First-principles data

According to LDA, TiAl2 in Cmmm (+2.25% shear strain between [100] and [001]) has a density of electronic states g(E) within roughly 0.2 eV on either side of the Fermi level of 0.435 states/eV per atom, an E_strain of 2.525 meV atom⁻¹ and a shearing stress (τ) of 2.390 GPa.
At the Stillinger-Weber (force field) level, CdHg3Te4 in I-42m (at 2 GPa) (remark: without LO-TO splitting) shows a highest optical phonon frequency at Γ of 195 cm-1.
At the r2SCAN+D3(BJ) level, monoclinic As2Se3 in P21/c shows a lowest Γ-point phonon frequency excluding acoustic modes (imaginary reported as negative) of 19.09 cm-1.
At the r2SCAN+D3(BJ) level, Sb2OSTe in C2/m shows a ρ_calc of 5.613 g/cm³, an average nearest-neighbor distance of 2.349 Å, a unit cell dimension a of 11.76 Å, a lattice constant b of 4.132 Å, a lattice constant c of 10.48 Å and a β (conventional cell) of 103.1 °.
At the PBEsol level, Rb2K3AgO2Te in Pmm2 (+3% biaxial strain in the (100) plane) shows a lowest Γ-point phonon frequency excluding acoustic modes (imaginary reported as negative) of 45.79 cm-1, a mean high-frequency relative permittivity of 3.456 and a mean long-wavelength refractive index of 1.859.
According to r²SCAN, CrCu5 in P4/mmm (remark: not the ground state; doubtful) has a lowest Γ-point phonon frequency excluding acoustic modes (imaginary reported as negative) of 90.47 cm-1.
According to HSE06, BaMgAsCl in P4/nmm has an incompressibility of 36 GPa.
According to r²SCAN, Sr8RuIr3 in Pm-3m has a V/N of 31 Å3/atom.